At the r2SCAN+D3(BJ) level, RbAlS2 [Immm] shows an energy at which optical absorption first reaches 10 per micrometre of 5.003 eV, a reflectance at 589 nm of 10.38 %, a real refractive index (589 nm) of 1.951, a 589 nm extinction coefficient of 0.000, a real refractive index (193 nm) of 2.569 and a 193 nm extinction coefficient of 1.282.
When AgInTe2 (chalcopyrite, I-42d) is measured, the refractive index is 3.4. At the HLE17 level, AgInTe2 [Pna21] shows an energy at which optical absorption first reaches 10 per micrometre of 1.872 eV, a reflectance at 589 nm of 30.16 %, a real refractive index (589 nm) of 3.163, a 589 nm extinction coefficient of 0.886, a real refractive index (193 nm) of 1.600 and a 193 nm extinction coefficient of 1.954.
At the r²SCAN level, SiSn [P6₃mc, No. 186] shows an energy at which optical absorption first reaches 10 per micrometre of 1.955 eV, a reflectance at 589 nm of 44.25 %, a real refractive index (589 nm) of 4.835, a 589 nm extinction coefficient of 0.802, a real refractive index (193 nm) of 0.781 and a 193 nm extinction coefficient of 2.406.
According to sX-LDA, Pb₃HgSe₂Te₂ [Amm2, No. 38] has an energy at which optical absorption first reaches 10 per micrometre of 1.446 eV, a reflectance at 589 nm of 50.76 %, a real refractive index (589 nm) of 4.864, a 589 nm extinction coefficient of 2.264, a real refractive index (193 nm) of 1.284 and a 193 nm extinction coefficient of 1.559.